{"compound": "SrMg2N2", "space_group": "P-3m1", "system": "(0001) surface", "method": "r²SCAN", "surface energy [J/m²]": 1.06}
{"compound": "Ta₄Ga₂C(111)", "space_group": "Pbam, orthorhombic", "method": "r²SCAN", "surface energy [J/m²]": 2.46}
{"compound": "CaMn₃(P₂O₇)₂(111̄)", "space_group": "P2₁/c, monoclinic", "method": "r²SCAN+U", "surface energy [J/m²]": 0.81}
{"compound": "MgGa₂SiN₄(101)", "space_group": "I4̄2m, tetragonal", "method": "r²SCAN", "surface energy [J/m²]": 2.61}